An In atom (neighbours O at 2.07, 2.09, 2.14, 2.24 and 2.29 Å; nearest metal Zn at 3.02 Å) in amorphous mixed oxide of indium, gallium and zinc in the atomic proportions 1:3:2 (defect-free, melt-quenched sample 5) was studied in HSE06 ΔSCF on r2SCAN geometries (remark: not checked against measurements; a learned potential made the glass), where its XPS chemical shift ΔEb of the In 3d level relative to its mean in the defect-free film equals -0.25 eV. the reaction AlH3(N(CH3)3)* → AlH3* + N(CH3)3* on Al/Ni-terminated NiAl(110) precovered with 2.4 acac per nm² (1.64 nm² cell, acac: acetylacetonate) was studied in rev-vdW-DF2 (remark: this method missed its lab check on clean surfaces' barriers; the clean surface's cell may differ in width; the clean surface's value is doubtful), where its ΔETS relative to the clean surface (gas-phase reference for both) equals -0.18 eV. Within r2SCAN meta-GGA, cleavage through a sheet of interstitial H in the (111) plane of Ge (Fd-3m) (3.58 H per nm² or 1 per 2 primitive cells of the plane, neutral cell, cut between atomic planes 2.46 Å apart) is found to have an energy per unit area to pull the two halves far apart without relaxation of 1.269 J m-2. An O atom (bonded to 1 In, 1 Ga and 1 Zn; 3.14 Å from the defect) at an O vacancy (charge 0; the missing O was bonded to 2 In and 1 Ga; nearest metals Ga at 1.5 Å, In at 1.8 Å, Zn at 3.2 Å, In at 3.3 Å and Zn at 3.4 Å) in amorphous mixed oxide of indium, gallium and zinc in the atomic proportions 5:1:6 was studied in HSE06 on r2SCAN geometries (remark: such values missed their lab check; a learned potential made the glass; includes a lasting rearrangement of the glass), where its C_Q(¹⁷O) equals 3.21 MHz. cod adsorbed on Si-terminated IrSi(011) (axes b < a < c) (cod: 1,5-cyclooctadiene) was studied in rev-vdW-DF2, where its change in zero-point energy upon adsorption equals 0.03 eV, its sum of net atomic Bader charges over the adsorbate equals -1.29 e, its change in work function due to adsorption of one adsorbate per 1.57 nm² equals -0.48 eV and its upper end of the adsorbate's harmonic vibrational spectrum equals 2969 cm⁻¹. The Au(Sn) defect in rutile tin(IV) oxide (charge +1, atom: O with 1 Au at 2.02 Å and 2 Sn at 2.09 to 2.11 Å, 2.0 Å from the defect) was studied in HSE06 ΔSCF on r2SCAN geometries (remark: such values missed their lab check), where its O 1s core-electron binding energy shift (ΔCEBE) relative to the pristine lattice equals 0.73 eV. an isolated neutral H–Cs atom pair (screened-to-unscreened ratio of the internuclear potential, for the lowest state found) was studied in scalar-relativistic r2SCAN (remark: not checked against measurements), where its φ(r = 0.6 Å) equals 0.0692, its φ(r = 0.7 Å) equals 0.0515, its φ(r = 0.8 Å) equals 0.0382, its φ(r = 0.9 Å) equals 0.0283, its φ(r = 1 Å) equals 0.0211 and its φ(r = 1.1 Å) equals 0.0159. the gas-phase ion-pair formation e⁻ + SbH2(OiPr) → SbH2⁻ + OiPr⁺ (rearranged) + e⁻ was studied in r2SCAN-D4//ωB97X-D3(BJ) (remark: not checked against measurements), where its reaction threshold energy from thermochemistry at 0 K equals 6.97 eV.